First-principles data

r2SCAN gives the (001) surface of LaIr2Si2 in I4/mmm (ending in Si over 2 Ir) a work function Φ of 4.66 eV.
r2SCAN predicts that the (210) surface plane of ordered Hf₀.₂₅Ti₀.₇₅N in No. 221 (Ti₂N₂ termination above HfTiN₂) has a work function Φ of 2.82 eV.
r2SCAN predicts that the (001) surface of La12YSn3 in P4/mmm (ending in 2 La over LaY) has a work function Φ of 2.93 eV.
r2SCAN predicts that the (101̄1) surface plane of Mg₄Pd₃Au in No. 166 (Mg termination above Pd, Mg, Pd, Mg and Pd) has a work function Φ of 3.50 eV.
r2SCAN+rVV10 gives the (100) surface plane of Ag₂InSnS₄ in No. 31 (S termination above 2 Ag) a work function Φ of 5.57 eV.
r2SCAN predicts that the (111) surface of Ca3Tl in Fm-3m (ending in half a plane of Ca over Ca and Ca) has a work function Φ of 2.91 eV.
r2SCAN predicts that the (010) surface of Cu3PSe3S in Cm (ending in CuSe over CuSe) has a work function Φ of 5.54 eV.
r2SCAN predicts that the (0001) surface of MnAl2Si in P63/mmc (ending in Al over MnSi) has a work function Φ of 3.70 eV.
r2SCAN predicts that the (101) surface of MgFeIr4Ga2 in P4/mmm (ending in half a plane of Ir over 2 Ga, 2 Ir and MgFe) has a work function Φ of 4.83 eV.
r2SCAN predicts that the (001) surface plane of LaIrPtAl₂ in No. 129 (Pt termination above 2 Al) has a work function Φ of 4.58 eV.
r2SCAN+rVV10 gives the (100) surface plane of ThBi₂ in No. 129 (half a layer of ThBi₂ termination above ThBi₂) a work function Φ of 3.94 eV.
r2SCAN predicts that the (101) surface plane of LaNi₂Si₂ in No. 139 (Si termination above Ni) has a work function Φ of 4.56 eV.